We ran optB88-vdW on hexagonal FeNiP (space group P6̄2m) and found that its DOS near E_F (about ±0.2 eV) is 0.672 states/eV per atom, its spin polarization P close to the Fermi level is -65.74 % and its largest single-site spin moment (m_max) is 1.380 Bohr magnetons. When VAu (space group Pmma) is calculated with DFT (LDA), the DOS near E_F (about ±0.2 eV) is 1.056 states/eV per atom, the average Fermi velocity is 2.647 10⁵ m/s, the arithmetic mean of the Voigt and Reuss shear moduli is 52.63 GPa, the VRH Young's modulus is 146.2 GPa, the VRH Poisson's ratio is 0.389 and the polycrystalline longitudinal sound velocity is 4.523 km s⁻¹. We ran DFT (r2SCAN) on hexagonal aluminum antimonide (space group P6₃/mmc) (remark: doubtful) and found that its DOS near E_F (about ±0.2 eV) is 0.304 states/eV per atom. When Ta3AlC (space group Cmcm) (on the lattice of Ta3GaC) is calculated with hybrid DFT (HSE06), the DOS near E_F (about ±0.2 eV) is 0.290 states/eV per atom. We ran rVV10 on VSSe (space group P63mc) and found that its DOS near E_F (about ±0.2 eV) is 0.505 states/eV per atom, its spin polarization P close to the Fermi level is 1.55 % and its largest single-site spin moment (m_max) is 0.765 Bohr magnetons. We ran hybrid DFT (HSE06) on tetragonal NiAl₄Ga (space group P4/mmm) (keeping the NiAl₄Si lattice) and found that its DOS near E_F (about ±0.2 eV) is 0.227 states/eV per atom. We ran r2SCAN-L on Fe7Al2 (space group P-3m1) (+1.2% biaxial strain in the (0001) plane) and found that its DOS near E_F (about ±0.2 eV) is 0.612 states/eV per atom, its spin polarization P close to the Fermi level is -24.50 %, its largest single-site spin moment (m_max) is 2.446 Bohr magnetons, its strain energy E_s is 2.679 meV per atom and its mean in-plane normal stress in the tension-positive convention is 4.387 GPa. When CdTi (space group P-6m2) (on the lattice of MgTi) is calculated with HSE12, the DOS near E_F (about ±0.2 eV) is 0.397 states/eV per atom. When orthorhombic tantalum diphosphide (space group Immm) is calculated with WC, the DOS near E_F (about ±0.2 eV) is 0.123 states/eV per atom. We ran DFT-PBEsol on BaAl2C2 (space group P-3m1) (on the lattice of SrAl2C2) and found that its DOS near E_F (about ±0.2 eV) is 0.217 states/eV per atom. We ran DFT-PBEsol on tetragonal CaCdCu (space group P4/nmm) and found that its DOS near E_F (about ±0.2 eV) is 0.515 states/eV per atom, its arithmetic mean of the Voigt and Reuss shear moduli is 18.42 GPa, its VRH Young's modulus is 49.11 GPa, its elastic tensor component C11 is 60.79 GPa, its elastic tensor component C12 is 42.25 GPa and its elastic tensor component C13 is 40.72 GPa. When cubic Nb₃Fe (space group Fm3̄m) (keeping the Nb₃Ru lattice) is calculated with DFT (r2SCAN), the DOS near E_F (about ±0.2 eV) is 0.844 states/eV per atom, the average Fermi velocity is 4.122 10⁵ m/s, the spin polarization P close to the Fermi level is -24.50 % and the largest single-site spin moment (m_max) is 2.489 Bohr magnetons. We ran AM05 on hexagonal BaGeSi (space group P6̄m2) and found that its DOS near E_F (about ±0.2 eV) is 0.555 states/eV per atom. When tetragonal SrAgPtSi₂ (space group I4̄m2) is calculated with hybrid DFT (HSE06), the DOS near E_F (about ±0.2 eV) is 0.349 states/eV per atom, the arithmetic mean of the Voigt and Reuss shear moduli is 48.88 GPa, the VRH Young's modulus is 126.4 GPa, the elastic tensor component C11 is 164.5 GPa, the elastic tensor component C12 is 52.18 GPa and the elastic tensor component C13 is 78.66 GPa. When tetragonal Hf₂InAl (space group I4̄m2) is calculated with WC, the DOS near E_F (about ±0.2 eV) is 0.428 states/eV per atom and the average Fermi velocity is 3.565 10⁵ m/s. When 3R-niobium disulfide (-0.5% equibiaxial strain in (0001)) is calculated with HSE06+D3(BJ), the DOS near E_F (about ±0.2 eV) is 0.681 states/eV per atom, the average Fermi velocity is 3.068 10⁵ m/s, the strain energy E_s is 0.903 meV per atom and the mean in-plane normal stress in the tension-positive convention is -1.450 GPa. When monoclinic Ir₅RhSi₄ (space group C2/m) (+3.6% equibiaxial strain in (001)) is calculated with MS-PBEl, the DOS near E_F (about ±0.2 eV) is 0.233 states/eV per atom. We ran DFT (r2SCAN) on hexagonal Nb₄Se₃S (space group P6̄m2) (at 15 GPa) (remark: doubtful: the average over energy may be far from the value at the Fermi level itself, and can even change the other way) and found that its DOS near E_F (about ±0.2 eV) is 0.473 states/eV per atom. When tetragonal Pb₃HgTe₄ (space group P4/mmm) is calculated with r2SCAN+rVV10, the DOS near E_F (about ±0.2 eV) is 0.361 states/eV per atom. When tetragonal MoRuAu (space group I4mm) is calculated with LAK, the DOS near E_F (about ±0.2 eV) is 0.888 states/eV per atom and the average Fermi velocity is 2.547 10⁵ m/s. We ran PBEsol+SOC on hexagonal LiCuSe (space group P6̄m2) and found that its DOS near E_F (about ±0.2 eV) is 0.034 states/eV per atom. We ran r2SCAN+SOC on tetragonal BaAuPb₃ (space group I4mm) (keeping the BaAuIn₃ lattice) and found that its DOS near E_F (about ±0.2 eV) is 0.390 states/eV per atom. We ran r2SCAN+SOC on tetragonal LaTi₂Ga₂ (space group I4/mmm) and found that its DOS near E_F (about ±0.2 eV) is 0.798 states/eV per atom, its largest single-site spin moment (m_max) is 0.883 Bohr magnetons and its maximum on-site orbital magnetic moment (absolute value) is 0.017 Bohr magnetons. We ran r2SCAN+SOC on tetragonal Zr₂CuAs₄ (space group P4̄m2) and found that its DOS near E_F (about ±0.2 eV) is 0.212 states/eV per atom.